Calculations on GaSbS4 [#10] with r²SCAN+rVV10 yield a modulus of rigidity of 24 GPa and a Young's modulus E of 59 GPa.
With r2SCAN, we obtain for BeZnSi2P4 [#82] a volume of 17.8 Å³/atom.
With strained cells' stresses (r²SCAN+rVV10), we obtain for ordered ZnTe0.5Se0.5 [#115] a longitudinal elastic constant cl (input to AMSET) of 95 GPa.
As measured, Mg3N2 (Ia-3) has a cohesive energy of 442.96 kcal/mol, or 3.8417 eV per atom (enthalpy of atomisation at 298.15 K). As measured, Mg3N2 (body-centred cubic, Ia-3) has a density of 2.71 g/cm³. Calculations on Mg3N2 [#224] with r2SCAN yield a mass density of 2.67 g/cc, a formation energy with respect to competing phases of 434 meV/atom and an energy of cohesion of 3.43 eV atom⁻¹.
With r²SCAN+rVV10, we obtain for YBi3Se6 [#148] a net magnetic moment μ of 0.00 μB/atom.
Calculations on IrP3O9 [#2] with HSE06 yield a net magnetic moment μ of 0.00 μB/atom.
With r²SCAN+U, we obtain for GaCrO3 [C2/c] an enthalpy of formation of -2.18 eV atom⁻¹.
Calculations on ZrFe6Ge4 [#166] with r2SCAN yield an enthalpy of formation of -0.22 eV atom⁻¹.
Calculations on SiSeS [P21/c] with Boltzmann equation in r²SCAN+D4 yield a fraction of the phonon thermal conductivity carried by interband tunneling at 300 K (r2SCAN BTE) of 2.00 %, a BTE-calculated mean phonon thermal conductivity κph at 300 K using the r²SCAN functional of 3.23 W/mK, a mean relative phonon linewidth at 300 K (dispersion-corrected r2SCAN) of 1.0 %, a lattice thermal conductivity along the least conductive direction at 300 K (BTE, r2SCAN) of 0.76 W/mK and a ratio of the largest to the smallest principal lattice thermal conductivity at 300 K in r2SCAN with van der Waals interactions of 7.9.
With r2SCAN, we obtain for Sr3ZnIn [#63] a ρ(300 K) for 8 nm × 8 nm wire (r2SCAN, SOC-corrected where applicable) of 80.4 μΩ cm, a τ_Drude (300 K, r2SCAN, SOC-corrected where applicable) of 11.8 fs, a phonon-limited resistivity at 77 K from the Ziman formula (r2SCAN, including any spin-orbit correction) of 15.96 μΩ cm, an ωp (r2SCAN + SOC correction, if any) of 2.42 eV, a relative increase in electron-phonon resistivity with temperature at 300 K in r²SCAN (spin-orbit correction included, if any) of 0.340 % per K and a resistivity anisotropy ρ_max/ρ_min (r2SCAN, with any spin-orbit correction) of 1.28.
With ensemble Monte Carlo (on r²SCAN's valleys corrected by HSE06), we obtain for orthorhombic SnSe [#62] (remark: with couplings borrowed from higher states) a (v_peak − vd(2E_peak))/v_peak for electrons of 13 %, a maximum electron drift velocity of 0.60 10⁷ cm/s, a field strength at which the electron drift velocity rises to 90% of its maximum of 45 kV/cm, an electron drift mobility in the field direction from Monte Carlo simulation of 150 cm² V⁻¹ s⁻¹, a mean electron energy ⟨E⟩ (F = 100 kV/cm) of 0.471 eV and a transient electron drift velocity averaged over the initial 50 nm at 100 kV/cm of 0.97 10⁷ cm/s.
With r2SCAN, we obtain for InAlTe3 [#9] a mass density of 4.98 g/cc, a formation energy with respect to competing phases of 4 meV/atom and an energy of cohesion of 3.06 eV atom⁻¹.
With r2SCAN, we obtain for ScAs5O14 [P21/c] (no spin) an enthalpy of formation of -1.50 eV atom⁻¹.
Calculations on MgHf3N4 [#221] with Eliashberg theory (on r²SCAN's linear response, with PBEsol's spin-orbit correction) yield a linear specific heat coefficient γel (r2SCAN, incl. any SOC correction) of 4.12 mJ/(mol K²), a r2SCAN superconducting critical temperature from the anisotropic Eliashberg equations with any spin–orbit coupling (SOC) correction applied of 2.5 K, a λe-ph of 0.52, an isotropic Eliashberg Tc (r2SCAN, SOC-corrected where applicable) of 2.5 K, a defect-free London length λL calculated with r2SCAN, including the spin-orbit correction if any of 36 nm and a coherence length ξ of the defect-free superconductor from r2SCAN, with any correction for spin-orbit interaction of 426 nm.
Calculations on MgSn2O5 [Cmcm] with r2SCAN yield an IR intensity of the strongest mode of 988 km/mol per formula unit, a summed intensity of all IR-active modes per unit volume of 51.14 km/mol per Å³, a strength of the most intense infrared absorption line normalised to the summed strength of all lines of 19 % and a frequency of the highest optical mode at q = 0 neglecting LO–TO splitting of 754 1/cm.
Calculations on Pd3Se4 [#166] with optB86b-vdW yield a mass density of 7.72 g/cc, a formation energy with respect to competing phases of 38 meV/atom and an electronic DOS g(EF) of 0.38 per eV per atom.
Calculations on KSn4Se8 [#166] with r2SCAN yield a modulus of rigidity of 10 GPa and a Young's modulus E of 25 GPa.
Calculations on LaCdAsO [#129] (carriers: holes) with full matrix elements in PBEsol, on HSE06's bands yield a μp (full-matrix-element calculation) of 75 cm² V⁻¹ s⁻¹.
With HSE06, we obtain for Ca6SnO8 [Fm-3m] a calculated minimum direct band gap of 4.92 eV and a calculated fundamental gap including spin–orbit effects of 4.91 eV.
With HSE06 with spin-orbit coupling, we obtain for SrGa2As2 [#10] a minimum direct gap minus fundamental gap from HSE06 with spin-orbit coupling of 0.00 eV and a SOC-induced band gap narrowing (HSE06) of 0.01 eV.
Calculations on CaMnSnO4 [#74] with r²SCAN+U yield a largest local moment of 4.26 Bohr magnetons, a spontaneous magnetization of 0.00 T and an energy change from FM to the most stable non-FM ordering of -3 meV per magnetic atom.
Calculations on DyPdZn [#189] with r2SCAN yield a mass density of 9.57 g/cc, a formation energy with respect to competing phases of 11 meV/atom and an electronic DOS g(EF) of 0.69 per eV per atom.
Calculations on Rb2Te5 [#12] with G0W0 with spin-orbit coupling yield a calculated band gap of 0.99 eV.
With HSE06, we obtain for La2GeTe4 [#12] a calculated minimum direct band gap of 1.59 eV.